DFT results

Formula  Space group  Functional  Result
Cu2CdSnTe2S2  Fmm2  HSE06 with spin–orbit coupling  undoped Seebeck coefficient (300 K) -442 μV/K; undoped Seebeck coefficient (600 K) -237 μV/K; undoped Seebeck coefficient (900 K) -162 μV/K
CaLa2Au  P4mm  r²SCAN  mean Bader basin volume (Ca) 17.6 Å³; mean Bader basin volume (La) 37.5 Å³; mean Bader basin volume (Au) 36.8 Å³
Pt$_3$FeSc$_2$Si$_4$  P-4m2, tetragonal  r²SCAN  field gradient's asymmetry (Fe) 0.38
NiCoTi$_4$  F-43m, cubic  r²SCAN  shear modulus 44.3 GPa; universal anisotropy index 0.25